DFT results

According to r²SCAN+rVV10, the band of the antisymmetric deformation of NH3 bonded to Ga (mixed with the scissor of NH2 bonded to Ga; 6 modes per cell) on GaN(0001) slab with its topmost Ga atoms present as 75% Ga–NH2 and 25% Ga–NH3 (1.0 nm² per periodic cell) (remark: not checked against measurements; the slab has an unscreened polarization field) has an absolute IR intensity A per cell (E-field perpendicular to the surface) of 8.0 km/mol.
At the GGA-PBEsol level, the band of the As-H stretch of AsH2 bonded to Ge (the higher in wavenumber of 2 such; one mode per cell) at the reacting site after the step AsH3(g) → AsH2* + H* (at neighbouring atoms of two dimers in one row (bare Ge and bare Ge)) on clean Si(001)-2×1 (2.4 nm² cell) (remark: not checked against measurements; the product may have lower forms; rough, from few k-points) shows an infrared intensity per cell, sum of the two in-plane polarizations of 35 km/mol.
At the GGA-PBEsol level, the band of the twist of CH2 bonded to two C (one mode per cell) at the reacting site after the step N-H* + Si(nPr)Cl3 → N-Si(nPr)Cl2* + HCl on β-Si3N4(0001) with 6.0 NH2/nm² and 6.0 NH/nm² (1.5 nm² per periodic cell) (remark: not checked against measurements; the product may have lower forms) shows an absolute IR intensity A per cell (E-field perpendicular to the surface) of 5.9 km/mol.
According to r²SCAN+rVV10, the band of the rock of SiH2 bonded to C and Ge (mixed with the rock of CH3 bonded to Si; one mode per cell) at the reacting site after the step SiH3CH3(g) → SiH2CH3* + H* (at two bonded surface atoms (bare Ge and bare Ge)) on otherwise H-saturated Ge(110) surface (1.4 nm² per periodic cell) (remark: not checked against measurements; this method's intensities are noisy on Si and Ge, and weak ones by twofold or more; the product may have lower forms) has an absolute IR intensity A per cell (E-field perpendicular to the surface) of 0.1 km/mol.
At the rev-vdW-DF2 level, the band of the umbrella of CH3 bonded to N (4 modes per cell) at the reacting site before the step O-Hf(C5H5)(NMe2)2* → O-HfH(C5H5)(NMe2)* + MeN=CH2 (earlier: HfCp(NMe2)3 binds at O-H and loses NMe2 as HNMe2) on Q³ α-cristobalite SiO2(101) surface (4.9 SiOH nm⁻²) (1.6 nm² per periodic cell) (remark: not checked against measurements) shows an absolute IR intensity A per cell (E-field perpendicular to the surface) of 0.3 km/mol.
At the GGA-PBEsol level, the band of the bend of OH bonded to In and Zn (the higher in wavenumber of 2 such; one mode per cell) on a-InGaZnO4 (6.9 OH/nm²) (1.2 nm² per periodic cell) (remark: not checked against measurements; one small patch, and a learned potential made the glass) shows an absolute IR intensity A per cell (E-field perpendicular to the surface) of 1.1 km/mol.
According to GGA-PBEsol, the band of the antisymmetric Zn-F stretch of F bonded to two Zn (mixed with the antisymmetric Zn-O stretch of O bonded to four Zn; the lower in wavenumber of 2 such; 4 modes per cell) on fluorinated wurtzite ZnO(10-10), with 11.9 F per nm² (1.3 nm² per periodic cell) (remark: not checked against measurements; less sure, as it couples to atoms that were held; rough, from few k-points) has an infrared intensity per cell, sum of the two in-plane polarizations of 110 km/mol.
According to rev-vdW-DF2, the band of the O-H stretch of weakly hydrogen-bonded OH bonded to two Al (mixed with the O-H stretch of hydrogen-bonded OH bonded to two Al; one mode per cell) at the reacting site after the step O-H* + MoF6 → O-MoF5* + HF on hydroxylated α-Al2O3(0001) (15.3 bridging OH/nm²) (1.4 nm² per periodic cell) (remark: not checked against measurements; the product may have lower forms) has an absolute IR intensity A per cell (E-field perpendicular to the surface) of 34 km/mol.
According to HSE06-D3(BJ), the band of the rock of NH2 bonded to Al (mixed with the wag of NH2 bonded to Al; the lower in wavenumber of 2 such; 4 modes per cell) at the reacting site after the step N-H* + HfCl4 → N-HfCl3* + HCl on AlN(10-10), with one NH2 on each top Al and one H on each top N (0.9 nm² cell) (remark: not checked against measurements; the product may have lower forms; less sure, as it couples to atoms that were held) has an absolute IR intensity A per cell (E-field perpendicular to the surface) of 1.6 km/mol.
According to r²SCAN+rVV10, the band of the bend of SiH bonded to three Ge (mixed with the bend of SiH bonded to two Ge and Si; 2 modes per cell) at the reacting site before the step Si-H* + Hf(NMe2)4 → Si-Hf(NMe2)3* + HNMe2 on H:Si0.5Ge0.5(100)-2×1 with both atoms of every dimer singly H-terminated (1.2 nm² per periodic cell) (remark: not checked against measurements; this method's intensities are noisy on Si and Ge, and weak ones by twofold or more; one random arrangement of the alloy) has an absolute IR intensity A per cell (E-field perpendicular to the surface) of 0.1 km/mol.
At the GGA-PBEsol level, the band of the O-H stretch of OH bonded to Hf (one mode per cell) at the reacting site after the step Mo(CO)6 → Mo(CO)5* + CO on hydroxylated monoclinic HfO2(-111), with 2.3 terminal OH and 2.3 bridging OH per nm² (1.3 nm² cell) (remark: not checked against measurements; the product may have lower forms; rough, from few k-points) shows an infrared intensity per cell, sum of the two in-plane polarizations of 7.4 km/mol.
At the GGA-PBEsol level, the band of the O-H stretch of hydrogen-bonded OH bonded to two Ga (the 2nd highest in wavenumber of 4 such; 2 modes per cell) on OH-covered β-Ga2O3(010) with 5.8 terminal OH nm⁻² and 5.8 bridging OH nm⁻² (1.4 nm² per periodic cell) (remark: not checked against measurements; rough, from few k-points) shows an infrared intensity per cell, sum of the two in-plane polarizations of 3400 km/mol.
At the r²SCAN+rVV10 level, the band of the rock of CH3 bonded to Si (the highest in wavenumber of 3 such; 3 modes per cell) at the reacting site after the step Si-H* + SiMe3(NMe2) → Si-SiMe3* + HNMe2 on hydrogen-terminated Si-face 4H-SiC(0001) surface (one H on each surface Si) (1.0 nm² per periodic cell) (remark: not checked against measurements; the product may have lower forms) shows an absolute IR intensity A per cell (E-field perpendicular to the surface) of 50 km/mol.